{"formula": "monoclinic HfO2", "case": "substitutional Lu impurity at the Hf site next to a substitutional Ca impurity at the Hf site", "xc": "DFT-HSE06", "remark": "the host may rearrange around Ca_Hf–Lu_Hf(+2); shallow levels aren't counted", "highest stable charge state q_max [e]": 2}
{"formula": "β-Ga2O3", "case": "vacant O site next to a substitutional C impurity at the O site", "xc": "DFT-HSE06", "remark": "C_O–v_O(+6) may not be converged; the host may rearrange around C_O–v_O(+6); shallow levels aren't counted", "highest stable charge state q_max [e]": 6}
{"formula": "Ga1 N1", "case": "substitutional Li impurity at the Ga site next to a substitutional F impurity at the N site", "xc": "DFT-HSE06", "remark": "shallow levels aren't counted", "highest stable charge state q_max [e]": 1, "most negative thermodynamically stable charge state [e]": 0}
{"formula": "Si", "case": "interstitial C atom next to a substitutional As dopant", "xc": "DFT-HSE06", "remark": "shallow levels aren't counted", "highest stable charge state q_max [e]": 1, "most negative thermodynamically stable charge state [e]": -1}